DFT results

DD-PBE0 on HSE06 geometries gives platinum replacing gallium in wurtzite GaN (charge +2, spin 1/2, about Cs symmetry, nucleus: Ga with 4 N at 1.93 to 2.02 Å, 3.27 Å from the atom with the most spin, mean of 2 alike) a C_Q(⁶⁹Ga) of 24.3 MHz and a Voronoi atomic spin population ρ of 0.004 electrons.